Calculated properties

The bound vacancy–nitrogen pair in platinum (Pt) in Fm-3m (N coordinated by 4 Pt) was studied in r²SCAN (remark: run without spin, though r2SCAN would give the crystal moments), where its minimum N-Pt distance equals 1.93 Å, its d(N–nearest occupied ideal Pt site) equals 1.64 Å and its distance from N to the nearest Pt vacancy equals 4.2 Å.